| Crystal | Case | Functional | Remark | Result |
|---|---|---|---|---|
| Si(110)/SiO$_{2}$ system | Si dangling bond (backed by three Si, a centre of the Pb family) near the interface, 0.7 Å into the Si from interface 2, total charge 0, reaction: Si• + H2 → Si-H + H | LC-ωPBE | one path at one site in one model; the bonds that change differ from those named; the released atom ends up bonded, not free; the same calculation in HSE06 missed its lab check | activation energy of the forward reaction 1.06 eV; barrier height for the reverse reaction 0.53 eV; total-energy change from initial to final state 0.53 eV |
| ordinary carbon-carbon bond near the boundary between SiO$_{2}$ and the polar faces of the 4H polytype of SiC (model 4) | 1.1 Å into the 4H-SiC from interface 1, the Si face, (0001), of 4H-SiC against SiO2, total charge 0, reaction: C-C + HCl → C-Cl + H-C | DFT-HSE06 | one path at one site in one model; more than one step, with one saddle converged; not checked against measurements | activation energy of the forward reaction 4.37 eV; barrier height for the reverse reaction 0.14 eV |
| an O vacancy near the interface of amorphous Al2O3 on bixbyite In2O3(001) | 7.3 Å into the bixbyite In2O3 from interface 1, total charge +2, reaction: H in the O vacancy + H on a nearby anion → the vacancy + H2 | DFT-r2SCAN | one path at one site in one model; may include a change elsewhere in the stack; an end point may not be fully relaxed; not checked against measurements | activation energy of the forward reaction 0.63 eV; barrier height for the reverse reaction 0.06 eV; total-energy change from initial to final state 0.57 eV |
| Si dangling bond with three Si back-bonds in the near-interface region of Si(001) covered by HfSiO$_{4}$ | 0.5 Å into the Si from interface 2, the lower (001) face of Si against HfSiO4, total charge +1, reaction: Si-H + H in a bond of the channel → bare Si + H2 | HISS | one path at one site in one model; the H2 is bound to the site; the same calculation in HSE06 missed its lab check | activation energy of the forward reaction 0.88 eV; barrier height for the reverse reaction 0.62 eV; total-energy change from initial to final state 0.26 eV |
| threefold-coordinated Si atom with one dangling bond and three N neighbours, near the interface between Si$_{3}$N$_{4}$ and the polar faces of GaN | 1.0 Å into the amorphous Si3N4 from interface 2, the N face, (000-1), of GaN against Si3N4, total charge 0, reaction: Si-H → bare Si + H on a nearby anion | RPBE | one path at one site in one model; the bonds that change differ from those named; not checked against measurements | activation energy of the forward reaction 1.81 eV; barrier height for the reverse reaction 0.47 eV; total-energy change from initial to final state 1.34 eV |
| regular Si-O bond near the interface of HfO2/SiO2 on Si0.75Ge0.25(001) strained to Si | 0.5 Å into the amorphous SiO2 from interface 1, the upper (001) face of Si0.75Ge0.25 against SiO2, total charge 0, reaction: Si-O + HF → Si-F + H-O | DFT-HSE06 | one path at one site in one model; may include a change elsewhere in the stack; not checked against measurements | activation energy of the forward reaction 0.98 eV; barrier height for the reverse reaction 0.99 eV; total-energy change from initial to final state -0.01 eV |
| Si dangling bond with three Si back-bonds in the near-interface region of Si(001) covered by Al$_{2}$O$_{3}$ | 0.9 Å into the Si from interface 1, the upper (001) face of Si against Al2O3, total charge 0, reaction: Si-H + H2O → Si-OH + H2 | HISS | one path at one site in one model; a route with other bond changes is lower; an end point may not be fully relaxed; more than one step, with one saddle converged; not checked against measurements | activation energy of the forward reaction 0.76 eV |
| Si dangling bond (two O neighbors and one Si neighbor) near the interface between SiO$_{2}$ and Si$_{0.75}$Ge$_{0.25}$(110) pseudomorphically strained to Si | 1.4 Å into the amorphous SiO2 from interface 1, total charge 0, reaction: Si• + NH3 → Si-NH2 + H | r2SCAN+rVV10 | one path at one site in one model; the released atom ends up bonded, not free; an end point may not be fully relaxed; more than one step, with one saddle converged; not checked against measurements | activation energy of the forward reaction 0.20 eV |